Simulation summary

Compound; Symmetry; Method; Result
K2AcPuO6; P2_1/c; r2SCAN+U; "energy above hull 15 meV/atom; density 6.25 g/cm³"
Ra3Si6O9N4; P3; r2SCAN meta-GGA; "mean Bader basin volume (Ra) 28.4 Å³; mean Bader basin volume (Si) 3.0 Å³; mean Bader basin volume (O) 17.0 Å³; mean Bader basin volume (N) 16.5 Å³"
KAmAsS4; P2_1/m; r2SCAN+rVV10; "electron density of states mass 2.0 m_e; effective density of conduction states at 300 K 7.1e+19 per cm³; distance to the next conduction band of its spin 0.07 eV; hole density of states mass 20 m_e; effective density of valence states at 300 K 2.3e+21 per cm³; distance to the next valence band of its spin 0.04 eV"
ThIr3B2; P6/mmm; r2SCAN meta-GGA; "electrons per atom (filled shells, Th 6d) 2.7; band centre from the Fermi level (filled shells, Th 6d) -3.70 eV; electrons per atom (filled shells, Th 5f) 0.7; band centre from the Fermi level (filled shells, Th 5f) -2.63 eV; electrons per atom (filled shells, Ir 5d) 7.8; band centre from the Fermi level (filled shells, Ir 5d) -3.79 eV"